crystal; symmetry; case; method; remark; result
AgMg2Sc2; I4/mmm; -; r2SCAN; -; net magnetic moment μ 0.0 μ_B/atom
Sn5Sr3; Cmcm; (110) face; r2SCAN; -; work function 3.2 eV
Hg7RuAs8P8; P1; -; r2SCAN+rVV10; -; net magnetic moment μ 0.0 μ_B/atom
Ba3TiO5; I4/mcm; -; HSE06; -; calculated electronic band gap 4.2 eV
Pd2LaBaSb2; P-3m1; -; r2SCAN; -; B0 68 GPa
Tl2HgSiTe4; I-42m; (110) surface; r2SCAN; -; specific surface energy 0.1 J/m^2
V5GeSi2; I4/mcm; (310) face; r2SCAN; -; specific surface energy 2.4 J/m^2
Na4Ti5O12; P-3; -; r2SCAN; -; calculated electronic band gap 3.0 eV
V2Lu2O7; C2/m; -; r2SCAN; -; mean atomic volume 14 Å3/atom
Hg4SiSe6; Cc; (100) face; r2SCAN+rVV10; perhaps lowered by a distortion; specific surface energy 0.4 J/m^2
cubic ruthenium tetraoxide; -; -; r2SCAN+rVV10; -; "Fröhlich polaron coupling constant αe of conduction-band electrons 0.52; large-polaron binding energy Ep (electrons) 48.5 meV; phonon-renormalised electron mass (Fröhlich polaron) 2.736 mₑ; Fröhlich coupling constant for holes 0.72; total (electronic + ionic) dielectric constant used for polaron modeling 3.6; average energy of the polar LO modes 93 meV"
orthorhombic perovskite terbium cobaltate; -; -; HSE06; 4f levels left out; calculated minimum vertical gap between the valence and conduction bands 3.18 eV
Ti3Sr3O8; P4/mmm; -; r2SCAN; the magnetic order is undecided; "largest atom-resolved magnetic moment 0.29 Bohr magnetons; magnetisation μ0M 0.00 T; absolute spin polarisation at the Fermi level 0.00 %; ferromagnetic stabilization energy relative to the lowest competing magnetic order -4 meV per magnetic atom"
V4YGd3O16; C222; neutral vanadium vacancy defect; r2SCAN+U; -; change in net spin moment caused by a single vacancy -1 Bohr magnetons
CuBa2O2Cl; R-3m; -; r2SCAN; -; "ρ 4.48 g cm⁻³; formation energy with respect to competing phases -39 meV per atom; cohesive energy Ec 4.85 eV per atom"
Al3Ga; Pm-3m; (100) face; r2SCAN; -; specific surface energy 0.9 J/m^2
PrInO3; Pnma; -; r2SCAN (on a learned potential's structures, which DFT didn't relax again where its forces were small, with any size correction from that potential's own relaxations); -; migration energy Em of Cu_i along the easiest route 0.322 eV
TaNbTe4; P1; -; r2SCAN+D4; -; "ρ 8.05 g cm⁻³; formation energy with respect to competing phases 10 meV per atom; electronic DOS g(EF) 0.37 per eV per atom"
AlLaLi; Pnma; -; r2SCAN; -; calculated electronic band gap 0.0 eV
Ir2Hf; I41/amd; (116) face; r2SCAN; -; r2SCAN-calculated fluorine adsorption energy ΔE_F -2.092 eV
RuMo2B2; Pnnm; -; r2SCAN; -; "G 166 GPa; Young modulus 424 GPa"
Nb2ScSi2; P4/mbm; -; r2SCAN; -; mean atomic volume 16 Å3/atom
In4As3P; P-43m; interstitial Ni; r2SCAN+rVV10, against HSE06's band edges; -; "donor ionisation energy (EC − ED) 0.13 eV; deepest defect energy level (above the VBM or below the CBM, whichever is closer) 0.13 eV"
Mg17YBa; R3m; -; LDA; -; "G 25 GPa; Young modulus 61 GPa"
Au3PbO6; R-3; -; r2SCAN; -; "ρ 10.33 g cm⁻³; formation energy with respect to competing phases 119 meV per atom; cohesive energy Ec 3.35 eV per atom"
In2CdRu; P42/mnm; -; r2SCAN+rVV10; -; mean atomic volume 22 Å3/atom
In9Pd2Cs; P6/mmm; -; r2SCAN+rVV10; -; "ρ 7.41 g cm⁻³; formation energy with respect to competing phases 26 meV per atom; cohesive energy Ec 3.12 eV per atom; electronic DOS g(EF) 0.27 per eV per atom"
Al2Mg2Te2Se3; P-3m1; (0001) face; r2SCAN+rVV10; -; specific surface energy 0.1 J/m^2
Pt2BaO6; P-31m; -; r2SCAN+rVV10; -; "Wulff shape elongation 1; flatness of the crystal's equilibrium form 1.38; weighted surface energy γ̄ (Wulff shape) 1.04 J/m^2; E_form (5 nm NP) -1.046 eV per atom; ECS sphericity 0.91"
Na2AgGdBr6; R-3; -; r2SCAN+rVV10; -; calculated electronic band gap 2.8 eV
YCuSn2; P4/nmm; -; r2SCAN; -; mean atomic volume 22 Å3/atom
SnPdSe2; Pmn21; -; r2SCAN+rVV10; -; mean atomic volume 22 Å3/atom